Calculated properties

AgAlSnTe4 in I-4, (100) surface / r2SCAN+rVV10 / EA (semi-local DFT) 4.15 eV / ionization energy (IE) calculated with a semilocal XC functional 4.94 eV
InGa$_{2}$P$_{3}$ in Cc, #9, (010) face / r2SCAN+rVV10 / EA (semi-local DFT) 3.61 eV / ionization energy (IE) calculated with a semilocal XC functional 5.40 eV
Sr(C$_{3}$HO$_{4}$N$_{4}$)$_{2}$·4H$_{2}$O in C2/c, #15, (110) face / r2SCAN+rVV10 (remark: about 0.8 eV more on a face of like energy) / EA (semi-local DFT) 4.80 eV / ionization energy (IE) calculated with a semilocal XC functional 7.03 eV
Hg$_{3}$SnO$_{2}$F$_{6}$ in P-3m1, #164, (11-22) face / r2SCAN+rVV10 / EA (semi-local DFT) 5.86 eV / ionization energy (IE) calculated with a semilocal XC functional 8.01 eV
BaSnO$_{2}$ in P2$_{1}$/c, #14, (010) face / r2SCAN+rVV10 / EA (semi-local DFT) 1.90 eV / ionization energy (IE) calculated with a semilocal XC functional 3.60 eV
Bi(N3)3 in P-1, (010) surface / r2SCAN+rVV10 / EA (semi-local DFT) 4.75 eV / ionization energy (IE) calculated with a semilocal XC functional 7.27 eV
distrontium germanide (Sr$_{2}$Ge) in Pnma, #62, (001) face / r2SCAN+rVV10 (remark: about 0.5 eV less on a face of like energy) / EA (semi-local DFT) 1.89 eV / ionization energy (IE) calculated with a semilocal XC functional 2.49 eV
Mg3Si4O10(O2) in Cc, (001) surface / r2SCAN+rVV10 / EA (semi-local DFT) 4.04 eV / ionization energy (IE) calculated with a semilocal XC functional 7.81 eV
InGeTe$_{3}$ in P-31m, #162, (0001) face / r2SCAN+rVV10 / EA (semi-local DFT) 4.81 eV / ionization energy (IE) calculated with a semilocal XC functional 5.20 eV
La$_{4}$Ti$_{3}$O$_{12}$ in R-3, #148, (0001) face / r2SCAN / EA (semi-local DFT) 1.92 eV / ionization energy (IE) calculated with a semilocal XC functional 5.42 eV
germanium disulfide (GeS$_{2}$) in P4$_{2}$/nmc, #137, (001) face / r2SCAN+rVV10 / EA (semi-local DFT) 4.32 eV / ionization energy (IE) calculated with a semilocal XC functional 5.92 eV
zinc-blende beryllium telluride, (110) face / r2SCAN+rVV10 / EA (semi-local DFT) 3.17 eV / ionization energy (IE) calculated with a semilocal XC functional 5.34 eV
CdInSbTe in R3m, #160, (01-18) face / r2SCAN+rVV10 / EA (semi-local DFT) 4.50 eV / ionization energy (IE) calculated with a semilocal XC functional 5.02 eV
CaY$_{2}$O$_{4}$ in Fd-3m, #227, (100) face / r2SCAN / EA (semi-local DFT) 0.49 eV / ionization energy (IE) calculated with a semilocal XC functional 5.29 eV
Lu$_{4}$Hf$_{3}$O$_{12}$ in P-1, #2, (112) face / r2SCAN+rVV10 / EA (semi-local DFT) 1.77 eV / ionization energy (IE) calculated with a semilocal XC functional 6.61 eV
silica (SiO$_{2}$) in I-42d, #122, (110) face / r2SCAN+rVV10 / EA (semi-local DFT) 3.73 eV / ionization energy (IE) calculated with a semilocal XC functional 10.29 eV; vs experiment: SiO2 (amorphous): electron affinity = 0.9 eV (298 K), ionisation energy = 9.4 eV